Computed values

Compound & Symmetry & System & Theory & Remark & Result \\
\hline
Pb2ZrTiO6 & R3m & Al on Ti's site & r2SCAN with HSE06 band edges & a further charge may be stable; this method missed its lab check & maximum stable charge state, q$_{max}$ 0.00 e; lowest stable charge state q -1 e \\
InAl7N8 & Cm & Y on In's site, an ordered alloy & r2SCAN with HSE06 band edges & - & maximum stable charge state, q$_{max}$ 1 e; lowest stable charge state q 0.00 e \\
dysprosium oxide & Ia-3, cubic & Al$_{Dy}$ center, at the 8a Wyckoff position with 6 O nearest neighbours, average distance 2.28 Å & r2SCAN with HSE06 band edges & a further charge may be stable & maximum stable charge state, q$_{max}$ 3 e; lowest stable charge state q 0.00 e \\
gallium nitride & - & H$_{i}$ center & r2SCAN with HSE06 band edges & - & maximum stable charge state, q$_{max}$ 1 e; lowest stable charge state q -1 e \\
wurtzite cadmium selenide & P6$_{3}$mc, hexagonal & P$_{Se}$ center & DFT-HSE06 & a charge may not be stable; a lower state may be missing; a further charge may be stable; not checked against measurements & maximum stable charge state, q$_{max}$ 3 e \\
α-germanium telluride & - & Ar$_{i}$ center & DFT-HSE06 & the carriers may be the host's own; a charge may not be stable; a lower state may be missing; the guest may have taken a host atom's site; this method missed its lab check & maximum stable charge state, q$_{max}$ 0.00 e; lowest stable charge state q -2 e \\
zinc-blende silicon carbide & - & Sr$_{C}$ center & r2SCAN with HSE06 band edges & a further charge may be stable & maximum stable charge state, q$_{max}$ 4 e; lowest stable charge state q 0.00 e \\
ordered Hf$_{0.5}$Zr$_{0.5}$O$_{2}$ & P-1, triclinic & Br$_{O}$ center, ordered alloy, 2i site coordinated by 1 Hf, 2 Zr and 1 O, mean distance 2.20 Å & DD-RSH-CAM & a lower state may be missing; a further charge may be stable; this method missed its lab check & maximum stable charge state, q$_{max}$ 1 e \\
rutile magnesium fluoride & - & In$_{Mg}$ center & DFT-HSE06 & this method missed its lab check & maximum stable charge state, q$_{max}$ 1 e; lowest stable charge state q -1 e \\
t-tellurium & - & Cu$_{i}$ center & r2SCAN+rVV10 with HSE06 band edges & a lower state may be missing; this method missed its lab check & maximum stable charge state, q$_{max}$ 1 e; lowest stable charge state q 0.00 e \\
wurtzite ZnO & P63mc & interstitial B & r2SCAN with HSE06 band edges & a lower state may be missing; a further charge may be stable & maximum stable charge state, q$_{max}$ 3 e; lowest stable charge state q 2 e \\
zinc-blende InAs & F-43m & interstitial H & r2SCAN+rVV10 with HSE06 band edges & this method missed its lab check & maximum stable charge state, q$_{max}$ 1 e; lowest stable charge state q 0.00 e \\
cubic strontium titanate & Pm-3m, cubic & C$_{Sr}$ center & DD-RSH-CAM & a further charge may be stable & maximum stable charge state, q$_{max}$ 2 e; lowest stable charge state q 0.00 e \\
hexagonal La2O3 & P-3m1 & interstitial Si & DFT-HSE06 & a further charge may be stable; a lower state may be missing; this method missed its lab check & maximum stable charge state, q$_{max}$ 4 e; lowest stable charge state q 0.00 e \\
anatase (titanium dioxide) & - & Sc$_{Ti}$ center & r2SCAN with HSE06 band edges & a further charge may be stable; this method missed its lab check & maximum stable charge state, q$_{max}$ 3 e; lowest stable charge state q -1 e \\
Al$_{7}$BN$_{8}$ & Cm, monoclinic & Ge$_{Al}$ center, ordered alloy, Wyckoff position 4b, coordinated by 4 N at an average distance of 1.88 Å & DFT-HSE06 & a lower state may be missing; this method missed its lab check & maximum stable charge state, q$_{max}$ 1 e \\
rhombohedral yttrium oxyfluoride & R-3m, rhombohedral & P$_{Y}$ center & DFT-HSE06 & a further charge may be stable & maximum stable charge state, q$_{max}$ 2 e; lowest stable charge state q 0.00 e \\
rhombohedral barium titanate & - & In$_{Ba}$ center & DFT-HSE06 & this method missed its lab check & maximum stable charge state, q$_{max}$ 1 e; lowest stable charge state q -1 e \\
tetragonal lead titanate & P4mm, tetragonal & Ru$_{Ti}$ center & DD-RSH-CAM & a further charge may be stable & maximum stable charge state, q$_{max}$ 1 e \\
tungsten substituting for molybdenum next to one hydrogen adatom in free-standing monolayer 2H-MoSe$_{2}$ & - & - & DFT-HSE06 & - & highest thermodynamically stable charge state 1 e; minimum stable defect charge q$_{min}$ -1 e \\
cubic BAs & F-43m & Sn on B's site & DFT-HSE06 & a further charge may be stable; this method missed its lab check & maximum stable charge state, q$_{max}$ 1 e; lowest stable charge state q 0.00 e \\
cuprite cuprous oxide & - & Si$_{Cu}$ center & r2SCAN with HSE06 band edges & a further charge may be stable & maximum stable charge state, q$_{max}$ 1 e; lowest stable charge state q 0.00 e \\
indium antimonide & - & C$_{Sb}$ center & DFT-HSE06 & this method missed its lab check & maximum stable charge state, q$_{max}$ 0.00 e; lowest stable charge state q -1 e \\
α-AlF3 & R-3c & Cr on Al's site & r2SCAN with HSE06 band edges & the carriers may be the host's own; a charge may not be stable; a further charge may be stable; this method missed its lab check & maximum stable charge state, q$_{max}$ 2 e \\